PBEsol+D3(BJ) predicts that monoclinic Cd1 Cs4 Mg1 Sn2 (space group C2/m) (C2/m site ordering, fraction of unlike pairs = 33%) (remark: doubtful: it includes the strain energy of another functional's geometry) has an E_rel (reference: C2/m ordering, 100% unlike pairs) of 1.491 meV atom⁻¹.
PET-OMAD-S (machine-learned potential) gives monoclinic Cu4 In4 Mg3 Pb3 (space group Cm) (Cm site ordering, fraction of unlike pairs = 38%) an E_rel (reference: C2/m ordering, 100% unlike pairs) of 8.266 meV atom⁻¹.